DFT results

The reaction SiH3(NiPr2) → SiH2(NiPr2)* + H* (SiH3(NiPr2) = (diisopropylamino)silane) at a full inhibitor layer of (dimethylamino)trimethylsilane (bound by SiMe3(NMe2) → SiC5H14N* + ½ H2; 2.0 per nm²), less one molecule per cell, on bare W(110) (1.48 nm² cell) was studied in r²SCAN+rVV10, where its net Bader charge of the reacting W atom at the TS equals 0.14 e, its net Bader charge of the reacting Si atom at the TS equals 1.55 e and its net Bader charge of the reacting H atom at the TS equals -0.41 e.